Computed values

Au3AgLi4O4 in C2/m by HSE -> volume per atom 12.8 Å³ per atom